Calculated properties

G0W0@ωB97X-D3(BJ)//ωB97X-D3(BJ) gives gaseous AuMe(CO) (name: carbonyl(methyl)gold) (remark: not checked against measurements) a vertical ionization energy from occupied level 7 (counted from the HOMO, degenerate levels as one) of 21.4 eV and a vertical ionization energy from occupied level 8 (counted from the HOMO, degenerate levels as one) of 36.6 eV. PBEsol predicts that the Ni-for-Sc substitution at the coincidence-type interphase boundary between (111)-oriented Al₃Sc and (0001)-oriented Ti (solute coverage 1 atom per 0.87 nm², 1:4 coincidence cell, 0° rotation, Ti strained -1.6% and -1.6%) (remark: not checked against measurements; an idealized interface, with no sites tried inside the Ti) has an E_seg at the most stable segregation site, relative to a substitutional site in bulk Al₃Sc (negative if bound) of -1.00 eV. r²SCAN + Landauer transport predicts that Al substituting for Si at the Σ9 (221)[1-10] symmetric tilt grain boundary in fluorite CoSi2 (0.79 solute atoms per nm²) (remark: this method missed its lab check on pure metals' clean boundaries; may not be converged) has an increase in resistance-area product over the clean boundary of -0.080 fΩ m², a RA product of 1.90 fΩ m², a mean electron reflection probability of 60.7 % and a Landauer–Büttiker conductance per unit area of 0.3197 ×10¹⁵ S/m². PW6B95-D3(BJ)//ωB97X-D3(BJ) predicts that WO₂Cl₂(g) + (CH₃)₃CNH₂(g) → WO₂((CH₃)₃CNH)Cl(g) + HCl(g) (remark: the same calculation in ωB97M-V missed its lab check on activation energies) has an enthalpic barrier at 298 K from infinitely separated reactants along the singlet reaction path of 32.0 kJ/mol. HSE06 predicts that H-decorated S_Si near the interface of SiO₂ on Si(001), interface model 3 (3.7 angstroms inside the silicon from interface 1) (remark: one site in one model) has a total spin magnetic moment (q = +1) of 0.00 μ_B. r2SCAN predicts that vacancy-mediated migration of Ru in cubic ScAl (No. 221) (on the Al sublattice, in a pair with one Al vacancy) (remark: this method missed its lab check; the whole cell distorts, so it may depend on the cell's size; an upper bound) has a Q at fixed vacancy concentration of 2.79 eV. LAK on r²SCAN geometries predicts that a Ga atom (neighbours O at 1.86, 1.88, 1.89 and 1.89 Å; H at 2.06 Å; nearest metal Ga at 3.13 Å; 2.06 Å from the defect) at an O vacancy with one H 3.7 Å away (charge 0; as H on metal; the missing O was bonded to 3 Ga; the metals nearest to the vacant site are Ga at 1.8 Å, Ga at 1.9 Å, In at 2.7 Å, Ga at 2.9 Å and Ga at 3.8 Å) in amorphous In-Ga mixed oxide with a molar In-to-Ga ratio of 1:2 (remark: not checked against measurements; a learned potential made the glass; the isotropic part lacks core polarization; this form is never the stable one in HSE06) has an isotropic average Tr(A)/3 of the ⁶⁹Ga hyperfine tensor of 171 MHz, a smallest-magnitude principal component of the ⁶⁹Ga HFC tensor of 164 MHz, an intermediate-magnitude ⁶⁹Ga A-tensor principal component of 164 MHz and a ⁶⁹Ga hyperfine coupling Azz (largest-magnitude principal value) of 183 MHz. HSE06 predicts that W_Bi in rhombohedral Bi₂Te₃ (No. 166) (remark: this method missed its lab check on levels) has a zero-phonon line (ZPL) for electron capture at q = +1 of 0.69 eV, a reorganization energy for electron capture by the q = +1 defect of 0.11 eV, a PL peak position for radiative electron capture by the +1 charge state of 0.58 eV and a PL FWHM (300 K, electron capture, initial charge +1) of 0.18 eV. HSE06 predicts that the Ga_Si–As_Si center in α-quartz SiO₂ (No. 154) (charge -1, spin 1/2, about C1 symmetry, nucleus: O with 2 Si at 1.60 to 1.61 Å, 4.21 Å from the atom with the most spin) (remark: this charge is never the stable one) has a ¹⁷O Fermi contact term of -6.30 MHz, an electron–nuclear dipolar coupling constant T for ¹⁷O (A∥ = A_iso + 2T) of -1.95 MHz, an oxygen-17 quadrupole coupling constant (QCC) of -4.88 MHz, a ηQ of 0.40, a N↑ − N↓ in the atom's Voronoi cell of 0.011 electrons and a net s-electron spin within the atom's projector augmented-wave sphere of 0.001 electrons. r²SCAN with HSE06 band edges predicts that interstitial Ag in wurtzite BeO (P63mc) (remark: a lower state may be missing; less sure for a partly filled d or f shell; the carriers may be the host's own; an unsure finite-size correction; a charge may not be stable; the host's gap may be too narrow) has a (3+/2+) charge transition level above the VBM of 0.56 eV and a (3+/2+) charge transition level below the CBM of 9.01 eV. LAK on r²SCAN geometries gives rutile-phase GeO₂ (space group P42/mnm) with 2.08% of the Ge atoms replaced by Nb (7.5×10²⁰ cm⁻³) (non-SOC calculation, ordered array of neutral impurities, host at its undoped r2SCAN lattice constants) (remark: not checked against measurements; other states lie between the host-like edges) a theoretical dopant-induced band-gap change ΔEg between host-derived band edges of 0.115 eV. rev-vdW-DF2 on r²SCAN+rVV10 geometries predicts that one Ti atom on free-standing pristine monolayer WSe₂ in the 1H phase, under 2% biaxial tension (remark: the same calculation in r2SCAN+rVV10 missed its lab check) has an energy of the transition state for crossing the sheet, with the free atom as zero of -1.62 eV.